Calculated properties

- FeNb5O14 in P-1: HSE06 (remark: the magnetic order is undecided) net moment 0.00 μB/atom
- Ti6Pt2CN in R-3: r²SCAN net moment 0.00 μB/atom
- Ca3Co2O5 in R-3m: r2SCAN+U (remark: the magnetic order is undecided) net moment 0.00 μB/atom
- TiTeF8 in P21: r2SCAN+rVV10 net moment 0.00 μB/atom
- NaCdInSb2 in P2/m: r2SCAN+rVV10 net moment 0.00 μB/atom
- Al3CO2 in R-3m: r2SCAN+rVV10 net moment 0.00 μB/atom
- BaSr6Ta4V2O21 in C2: r²SCAN net moment 0.00 μB/atom
- AlSnO2 in P212121: r2SCAN+rVV10 net moment 0.00 μB/atom
- CaAu3BiF2 in P4mm: r²SCAN net moment 0.00 μB/atom
- Ni2WO6 in P312: r2SCAN+U net moment 0.22 μB/atom
- Co2Mo5N8 in P2/m: r²SCAN net moment 0.00 μB/atom
- Bi2InTe3 in P3m1: r2SCAN+rVV10 net moment 0.00 μB/atom
- YZn2MoO6 in P42/n: r²SCAN (remark: the magnetic order is undecided) net moment 0.10 μB/atom
- BiMoO3 in P21/c: r2SCAN+rVV10 net moment 0.00 μB/atom
- AgGa6As9 in F-43m: r2SCAN+rVV10 net moment 0.00 μB/atom
- Be7C2N2 in I4/mmm: r²SCAN net moment 0.00 μB/atom
- Na14Cu2Os7Ta9O48 in R-3: r2SCAN+U net moment 0.04 μB/atom
- TlAgBiF6 in Cmmm: r²SCAN net moment 0.00 μB/atom
- BiNbSbSe6 in P1: r2SCAN+rVV10 net moment 0.00 μB/atom
- GaRhWO6 in P42nm: r2SCANh net moment 0.00 μB/atom
- Sr2Ga2Ta2O9 in P-3m1: r²SCAN net moment 0.00 μB/atom
- ZnFeAl2Te6 in P2: r2SCAN+rVV10 net moment 0.01 μB/atom
- La12Ni6Sn in Im-3: r²SCAN net moment 0.00 μB/atom
- Ti2SiS5 in R-3m: r2SCAN+rVV10 net moment 0.00 μB/atom